GGA-PBEsol gives Zn₂MgS₂Se in I4̄m2 (under +2.25% shear between [110] and [001]) an E_strain of 1.208 meV atom⁻¹ and a σ_shear of 0.801 GPa.